Computed values

As2 Ga1 Li1 Na2 (#64), (130) surface plane, Na-terminated, with As, Na, LiGa, As, Na and As beneath, from the bulk band edges
functional: HSE06
ionization energy: 3.4 eV

rubidium calcium bromide (#62), (010) surface plane, Br-terminated, with Ca beneath, from the bulk band edges
functional: HSE06
ionization energy: 7.4 eV

Ba2 O9 Sr1 Ti3 (#35), (110) surface plane, terminated by a half layer of SrO, with TiO2 beneath, from the bulk band edges
functional: HSE06
ionization energy: 6.3 eV

trigonal zirconium molybdate (#163), (0001) surface plane, terminated by 3 O, with 3 Mo beneath, from the bulk band edges
functional: r2SCAN+rVV10
ionization energy: 9.1 eV

Mg1 O10 P2 Ti2 (#14), (10-1) surface plane, O-terminated, with O, O, a half layer of P, O, O and Ti beneath, from the bulk band edges
functional: r2SCAN
ionization energy: 9.6 eV

As1 La1 S3 (#33), (010) surface plane, S-terminated, with 2 S beneath, from the bulk band edges
functional: r2SCAN
ionization energy: 5.8 eV

potassium calcium bromide (#62), (001) surface plane, terminated by 2 Br, with Br beneath, from the bulk band edges
functional: r2SCAN+rVV10
ionization energy: 7.3 eV

Cl8 O3 P2 Sn1 (#2), (010) surface plane, Cl-terminated, with Cl, Cl and Cl beneath, from the bulk band edges
functional: r2SCAN+rVV10
ionization energy: 7.7 eV

strontium bromide (#62), (001) surface plane, terminated by a half layer of Br, with Sr, a half layer of Br and 2 Br beneath, from the bulk band edges
functional: r2SCAN+rVV10
ionization energy: 8.2 eV

titanium niobium oxide (#8), (010) surface plane, TiNb2O7-terminated, with TiNb2O7 beneath, from the bulk band edges
functional: HSE06
ionization energy: 7.6 eV

stannite-type CZTS, (110) surface plane, ZnSnS2-terminated, with Cu2S2 beneath, from the bulk band edges
functional: r2SCAN
ionization energy: 5.4 eV
measured: Cu2ZnSnS4 (I-4): ionisation energy 5.28 eV (single crystal, XPS)

Ba2 Bi1 La1 O6 (#12), (100) surface plane, O-terminated, with 2 Ba beneath, from the bulk band edges
functional: r2SCAN
ionization energy: 4.5 eV